DFT results

compound	symmetry	case	method	remark	hole effective mass mh* harmonically averaged over directions [mₑ]
PbCd3SeTe3	Pmm2	+0.5% biaxial strain in the (001) plane	HLE17	doubtful	1.155